Computed values

WC predicts that Mo substituting for Ti (Mo<sub>Ti</sub>) (3-fold site) in hexagonal Ti<sub>3</sub>AlC<sub>2</sub> (titanium aluminum carbide 312) in P6<sub>3</sub>/mmc (5.56% Mo) (remark: doubtful: the average over energy may be far from the value at the Fermi level itself, and can even change the other way) has a near-Fermi-level density of states (DOS, window half-width ≈ 0.4 eV) of 0.326 states/eV per atom.
r2SCAN gives N substituting for O (N<sub>O</sub>) in tetragonal MnO<sub>2</sub> (manganese dioxide) in P4<sub>2</sub>nm (1 in 24) (remark: doubtful: it includes the strain energy of another functional's geometry) an energy of substitution of 3.76 eV.